Computed values

| Crystal | System | Functional | ECN of Pr | Average bond length of Pr [Å] | ECN of Zr | Average bond length of Zr [Å] | ECN of O | Average bond length of O [Å] |
|---|---|---|---|---|---|---|---|---|
| ZrO₂:Pr (18.8 cat%) in the monoclinic P21/c phase with compensating V_O on 4.69% of sites | fully relaxed, single Zr₂₆Pr₆O₆₁ SQS | r²SCAN+rVV10 | 6.6 | 2.376 | 6.3 | 2.134 | 3.2 | 2.157 |